First-principles data

crystal  space group  case  method  result  measured
ordered Pb3Hg0.5Zn0.5Te4  P2/m, No. 10  -  GGA-PBE  mass density 7.539 g/cm3; mean NN distance 2.953 Å; lattice parameter along the a axis 8.065 Å; cell length b 4.665 Å; cell parameter along the c axis 15.28 Å; β (conventional cell) 104.3 °  -
rock-salt silver fluoride  -  -  DFT-LDA  mass density 7.668 g/cm3; mean NN distance 2.395 Å; lattice parameter along the a axis 4.790 Å; ⟨dNN⟩ (Ag site, 6-fold coordination) 2.395 Å  density 7.076 g/cm³ (rock salt (B1)), a = 4.92 Å (cF8)
Zr2Si3C3Sn2  P3m1  -  rev-vdW-DF2  mass density 5.434 g/cm3; mean NN distance 2.143 Å; lattice parameter along the a axis 3.203 Å; cell parameter along the c axis 18.58 Å; mean first-shell distance ⟨R⟩ for the Zr site 2.804 Å  -
ordered Hf0.5Zr0.5GeO4  Pm, No. 6  -  r2SCAN meta-GGA  mass density 6.617 g/cm3; mean NN distance 1.836 Å; lattice parameter along the a axis 5.495 Å; cell length b 3.645 Å; cell parameter along the c axis 6.927 Å; β (conventional cell) 100.9 °  -
K3LaI6  Fm-3m, No. 225  -  r2SCAN meta-GGA  mass density 3.138 g/cm3; mean NN distance 3.442 Å; lattice parameter along the a axis 12.91 Å; ⟨dNN⟩ (I site, 2-fold coordination) 3.229 Å  -
Cr3Si-type Mo3Al  -  -1.2% equibiaxial strain in (001)  r2SCAN meta-GGA  mass density 8.770 g/cm3; mean NN distance 2.528 Å; distance from aluminum to the closest atom in its first coordination shell 2.735 Å; longest Al–neighbour distance in the first coordination sphere 2.775 Å; out-of-plane strain normal to (001) 0.681 %  unstrained Mo3Al (Pm-3n): density 8.619 g/cm³ (X-ray)
TiTaC2  P4/mmm  -  GGA-PBE  mass density 9.761 g/cm3; mean NN distance 2.205 Å; lattice parameter along the a axis 3.123 Å; cell parameter along the c axis 4.409 Å; ⟨dNN⟩ (Ti site, 6-fold coordination) 2.207 Å  -
WC-type hafnium nitride  -  -  GGA-PBEsol  mass density 13.63 g/cm3; mean NN distance 2.282 Å; lattice parameter along the a axis 3.066 Å; cell parameter along the c axis 2.879 Å; shortest Hf nearest-neighbor distance 2.282 Å  HfN (Fm-3m): density 14 g/cm³